Calculated properties

crystal & case & method & remark & energy relative to the separated atoms at R = 2 Å [eV] & energy relative to the separated atoms at R = 2.2 Å [eV] & energy relative to the separated atoms at R = 2.4 Å [eV] & energy relative to the separated atoms at R = 2.6 Å [eV] & energy relative to the separated atoms at R = 2.8 Å [eV] \\
\hline
isolated neutral Cd–Tl diatomic system & lowest-energy state found, with respect to the isolated atoms & scalar-relativistic Hartree-Fock & not checked against measurements; lacks spin-orbit coupling, which matters here & 6.167 & 2.952 & 1.428 & 0.693 & 0.335 \\